intermediate minimum on the reaction profile for In–O scission by the F⁻ anion in the water-solvated In2O3 model cluster InF2(H2O)-OIn(OH)2(H2O), 3 further explicit waters, etchant at 1 mol/L, a path on which the metal first binds the new group; at this point: with the bond whole and a new group other than water on the metal / ωB97M-V/SMD//B3LYP-D4 / Wiberg bond index (WBI) for the In-O bond to the departing group: 0.36 / IAO charge on the central In atom: 1.62 e / IAO charge on the leaving O: -0.91 e
transition state in the aqueous cleavage of the In-O bond of InF2(H2O)-OIn(OH)2(H2O) (a cluster model of In2O3) by OH⁻, 3 further explicit waters, etchant at 1 mol/L, hydrolysis; at this point: In-O breaks / ωB97M-V/SMD//B3LYP-D4 / Wiberg bond index (WBI) for the In-O bond to the departing group: 0.07 / IAO charge on the central In atom: 1.64 e / IAO charge on the leaving O: -0.92 e
second transition state in the aqueous cleavage of the In-O bond of [In(OH)3-OSi(OH)3]⁻ (a cluster model of a silicate of In) by HF2⁻, 3 further explicit waters, etchant at 1 mol/L, a path on which the metal first binds the new group; at this point: In-F forms / ωB97M-V/SMD//B3LYP-D4 (remark: continuum solvation is poor at so high a charge) / Wiberg bond index (WBI) for the In-O bond to the departing group: 0.43 / IAO charge on the central In atom: 1.54 e / IAO charge on the leaving O: -1.05 e / Wiberg bond order of the In–F bond being formed: 0.09
the second intermediate in the aqueous cleavage of the In-O bond of In(OH)2(H2O)-OSn(OH)3 (a cluster model of an oxide of In, Ga, Zn or Sn, such as IGZO or ITO) by oxalic acid, 3 further explicit waters, etchant at 1 mol/L, a path on which the metal first binds the new group; at this point: with the bond whole and a new group other than water on the metal / ωB97M-V/SMD//B3LYP-D4 / Wiberg bond index (WBI) for the In-O bond to the departing group: 0.34 / IAO charge on the central In atom: 1.58 e / IAO charge on the leaving O: -0.87 e